DFT results

1. AgGaTeS in Cc: r2SCANh formation energy -0.50 eV/atom